{"formula": "monoclinic MgZn₃O₄", "sg": "Cm", "xc": "r²SCAN", "effective mass of electrons [mₑ]": 0.25}
{"formula": "monoclinic Ni₂Pt₂GeSi₃", "sg": "Pm", "xc": "optB88-vdW", "remark": "doubtful: it includes the strain energy of another functional's geometry", "formation energy from the elements [eV atom⁻¹]": -0.5}
{"formula": "cubic Al₃Ag (111) surface", "sg": "Pm3̄m", "case": "9.4 Å film", "xc": "PBE", "surface energy γ [J/m2]": 0.6}
{"formula": "TiW2CN2", "sg": "P-6m2", "case": "(11-20) surface, 4.3 Å film", "xc": "PBEsol", "mean NN distance [Å]": 2.034, "vertical distance between the film's topmost and bottommost nuclei [Å]": 2.687, "minimum interatomic distance [Å]": 1.973}
{"formula": "orthorhombic Sc₂GaN₃", "sg": "Cmc2₁", "case": "magnesium-on-scandium substitution (MgSc), 1 in 12", "xc": "PBE", "computed widest band gap in the vicinity of the Fermi level [eV]": 1.272, "computed HOMO-LUMO gap [eV]": 0.000}
{"formula": "4H-SnS₂", "case": "chlorine-on-sulfur substitution (ClS) (site 2 of 2), 1 in 16", "xc": "PBE+D3(BJ)", "lattice constant a [Å]": 3.682, "cell parameter along the c axis [Å]": 11.61, "mean distance between the dopant and its 3 nearest neighbours [Å]": 2.749, "ΔV_atom/V_atom [%]": 0.968}
{"formula": "trigonal SnSiC₂", "sg": "P3m1", "case": "bismuth-on-tin substitution (BiSn) (site 1 of 3), 1 in 9", "xc": "HSE06", "remark": "doubtful", "net magnetic moment of the simulation cell (spin only) [Bohr magnetons]": 0.500, "max. atomic spin moment ms [Bohr magnetons]": 0.068}
{"formula": "monoclinic In₄GaSb₂As₃", "sg": "Cm", "xc": "HSE03", "remark": "doubtful: it includes the strain energy of another functional's geometry", "energy of mixing ΔE_mix (reference states: In₄GaSb₅ and In₄GaAs₅, both in space group Imm2) [meV per atom]": 10.98}